{"formula": "ThCr2Si2-type LuIr2Si2", "xc": "DFT-r2SCAN", "ρ [g/cm3]": 12.78, "ΔE vs. competing phases [meV/atom]": -76, "energy of cohesion [eV per atom]": 6.71, "total DOS at the Fermi energy [per eV per atom]": 0.33}
{"formula": "RbFeO2", "sg": "Pbca", "xc": "r2SCAN+U", "computed Eg [eV]": 3.66}
{"formula": "SmPd2In", "sg": "Fm-3m, cubic", "xc": "DFT-PBE", "modulus of rigidity (G) [GPa]": 19.5, "E [GPa]": 55}
{"formula": "Ba3FeO4", "sg": "P63/m", "xc": "r2SCAN with spin-orbit coupling in second variation", "magnetocrystalline anisotropy constant K (r2SCAN) [MJ/m³]": -0.74, "magnetocrystalline anisotropy energy per magnetic atom (r2SCAN) [meV]": -0.724, "r2SCAN orbital moment on the atom with the largest magnetic moment [μ_B]": 0.035}
{"formula": "MnO", "sg": "P63/mmc, hexagonal", "xc": "r2SCAN+U", "maximum magnetic moment on an individual atom [μ_B]": 4.25, "magnetization [T]": 0.00, "experimental value": "MnO (Fm-3m): ordered moment 5 μB (for Mn, neutron diffraction)"}
{"formula": "Rb3TaTe4", "sg": "I-43m, cubic", "xc": "DFT-HSE06", "computed Eg^dir [eV]": 2.05}
{"formula": "CoRhGe2", "sg": "P21/m, monoclinic", "case": "NSP calculation", "xc": "DFT-r2SCAN", "modulus of rigidity (G) [GPa]": 66, "E [GPa]": 176}
{"formula": "LiAlSeBr2", "sg": "C2221", "xc": "DFT-HSE06", "computed Eg^dir [eV]": 4.88}
{"formula": "Ti2CdB2", "sg": "P-6m2, hexagonal", "xc": "DFT-r2SCAN", "ρ [g/cm3]": 5.95, "energy of cohesion [eV per atom]": 5.24, "total DOS at the Fermi energy [per eV per atom]": 0.39}
{"formula": "Zr6RuSn2", "sg": "P-62m, hexagonal", "xc": "PBEsol, harmonic", "lowest non-acoustic phonon frequency at Γ using the PBEsol functional (negative values denote imaginary modes) [cm⁻¹]": 89, "highest zone-centre vibrational frequency in PBEsol neglecting LO–TO splitting [cm⁻¹]": 211, "PBEsol frequency of the softest cell-doubling mode (negative values denote imaginary modes) [cm⁻¹]": 53, "most negative phonon frequency (PBEsol, 0 if no imaginary modes) [cm⁻¹]": 0, "highest phonon frequency calculated with PBEsol [cm⁻¹]": 221, "⟨ωph⟩ from PBEsol [cm⁻¹]": 139}
{"formula": "Pr5Ru2O12", "sg": "C2/m", "xc": "DFT-r2SCAN", "remark": "4f moments left out", "magnetic moment per atom [μB/atom]": 0.00}
{"formula": "NaReGe4", "sg": "I4/mcm, tetragonal", "xc": "DFT-r2SCAN", "volume [Å3/atom]": 20.7}
{"formula": "KCu3O2(AsO4)2", "sg": "C2/m", "xc": "DFT-r2SCAN", "formation energy [eV per atom]": -1.01}
{"formula": "RbAsF6", "sg": "R-3m, rhombohedral", "xc": "r2SCAN+rVV10", "formation energy [eV per atom]": -2.69}
{"formula": "Cs3Zr2Cl9", "sg": "R-3m, rhombohedral", "xc": "r2SCAN+rVV10", "formation energy [eV per atom]": -2.29}
{"formula": "Fe2NiRh", "sg": "Pm-3m", "xc": "DFT-r2SCAN", "maximum magnetic moment on an individual atom [μ_B]": 3.27, "magnetization [T]": 1.91, "magnitude of the spin polarization at the Fermi level [%]": 79, "energy gain of the FM state over the most stable alternative spin configuration [meV per magnetic atom]": 42}